perovskite potassium trifluorozincate; SevenNet-0 (machine-learned potential); formation enthalpy -2.5 eV/atom
Nb2SeS [Pmm2], 3 + 3 superlattice; SOGGA; formation enthalpy -0.9 eV/atom
cubic PbCoMnZr [F-43m, no. 216]; TM (remark: not the ground state; doubtful: it includes the strain energy of another functional's geometry); formation enthalpy 0.1 eV/atom
tetragonal In2SeS [P4/mmm, no. 123], superlattice with 1/1 periodicity; DFT-HSE06; formation enthalpy -0.4 eV/atom
Ag8InSbBi2 [P-4m2], 1 + 1 superlattice; DFT-r2SCAN; formation enthalpy 0.1 eV/atom
tetragonal Al4Au3Sr2As [P-4m2, no. 115]; PET-OMat-S (machine-learned potential); formation enthalpy -0.6 eV/atom
rhombohedral niobium disulphide [R3m, no. 160]; DFT (LDA); formation enthalpy -1.2 eV/atom; vs experiment: NbS2 (phase not stated): formation enthalpy = -356 kJ/mol (298.15 K)
orthorhombic Ir2CaSr [Pmc21, no. 26]; DFT-PBEsol; formation enthalpy -0.2 eV/atom
tetragonal tantalum monoarsenide [I41md, no. 109]; RPA@r2SCAN; formation enthalpy -0.6 eV/atom
Ta2NiRh [P2/m], 4 + 4 superlattice; DFT (LDA) (remark: doubtful: it includes the strain energy of another functional's geometry); formation enthalpy -0.3 eV/atom
orthorhombic Ag2SiSSe2 [Cmc21, no. 36]; DFT-PBEsol; formation enthalpy -0.3 eV/atom
monoclinic Ni2Co2Nb3Ta [Cm, no. 8], superlattice with 2/2 periodicity; DFT-r2SCAN; formation enthalpy 0.0 eV/atom